Simulation summary

At the vdW-DF2 level, a (010)-oriented surface of TiMo3 [#11] (film thickness 4.4 Å) shows a density of electronic states g(E) within roughly 0.2 eV on either side of the Fermi level of 1.485 states/eV per atom.
At the PET-MAD-S 1.6 (machine-learned potential) level, Ir substituting for Ru in Ru2ZnO6 [P42/mnm] (1 in 8) shows a ΔE_sub of 0.63 eV.
At the r2SCAN level, the (0001) surface of MgMn2F6 [R-3] (10.1 Å film) shows an E_vac − E_CBM of 3.09 eV.
According to AM05, the (11-20) surface of Ni2Au3CuSn6 [P-31m] (3.6 Å film) has an electron work function of 4.30 eV.
According to HSE06, Ta2NbWC2 [#156] (remark: doubtful: it includes the strain energy of another functional's geometry) has a formation energy from the elements of -0.58 eV atom⁻¹.
At the PBEsol level, the (100) surface of YNbSi [P4/nmm] (5.9 Å film) shows a density of electronic states g(E) within roughly 0.2 eV on either side of the Fermi level of 1.199 states/eV per atom.
According to r2SCAN, a (010)-oriented surface of Ti2Nb2CN3 [#12] (film thickness 4.6 Å) has a density of electronic states g(E) within roughly 0.2 eV on either side of the Fermi level of 0.538 states/eV per atom.
According to vdW-DF3-opt1, the V_Cd[0] defect in CdSiAs2 (cadmium silicon arsenide) [#115] (supercell of 32 atoms) has a density of electronic states g(E) within roughly 0.4 eV on either side of the Fermi level of 0.271 states/eV per atom.
At the OFR2 level, the N_O defect (2-fold site) in Ba5V5O14 [#164] (on 1 of 14 sublattice sites) shows a density of electronic states g(E) within roughly 0.4 eV on either side of the Fermi level of 0.265 states/eV per atom, a spin polarisation of the electronic states near the Fermi level of 86.68 %, a total spin moment ms of the cell of 6.005 Bohr magnetons and a highest spin magnetic moment among all atomic sites of 1.923 Bohr magnetons.
At the PBEsol level, the V_F[0] defect (site 2 of 3) in KFeAgF6 [#5] (27-site supercell, all Δμ = 0 relative to the elemental phases) shows a formation energy E_f of 2.16 eV.
At the PET-OMat-S (machine-learned potential) level, Cs5AuAs2 [#166] shows a formation energy from the elements of -0.40 eV atom⁻¹.
At the LAK level, ordered Mg0.5Zn0.5Hf2O5 [#38] (remark: doubtful: it includes the strain energy of another functional's geometry) shows a formation energy from the elements of -3.52 eV atom⁻¹.